Computed values

When Zr substituting for Hf (next to 4 N and 2 O) in Hf5N5O2 (space group C2/m) (1 in 15) is calculated with PBE (remark: doubtful), the substitution energy E_sub is 0.13 eV.